Calculated properties

Compound; System; Functional; TS distance between the C and H atoms that become bonded [angstrom]; d(Ge–C) at the TS (bond cleaved) [angstrom]; d(Ge–H) at the TS (bond cleaved) [angstrom]; Minimum possible magnitude of the imaginary frequency at the saddle point [1/cm]
otherwise H-saturated Ge(001)(2×1); reaction CH3* + H* → CH4(g) (recombinative desorption) at facing atoms of two dimer rows (Ge-CH3 and Ge-H), A = 2.56 nm² per surface cell; r2SCAN+rVV10; 1.47; 2.53; 1.78; 1094